| Formula | Symmetry | Functional | Result |
|---|---|---|---|
| Ba5InBr5 | C2/m | r²SCAN+rVV10 | average QTAIM charge of Ba 1.31 e; average QTAIM charge of In -2.20 e; average QTAIM charge of Br -0.87 e |
| strontium ruthenium oxide Sr3RuO6 | P1, #1 | r2SCAN meta-GGA | average QTAIM charge of Sr 1.61 e; average QTAIM charge of Ru 2.24 e; average QTAIM charge of O -1.18 e |
| CsSb(PO4)2 | P-3, #147 | r2SCAN meta-GGA | average QTAIM charge of Cs 0.92 e; average QTAIM charge of Sb 3.26 e; average QTAIM charge of P 3.88 e; average QTAIM charge of O -1.49 e |
| NaAgRhF6 | P42nm | r2SCAN meta-GGA | average QTAIM charge of Na 0.91 e; average QTAIM charge of Ag 1.04 e; average QTAIM charge of Rh 1.90 e; average QTAIM charge of F -0.64 e |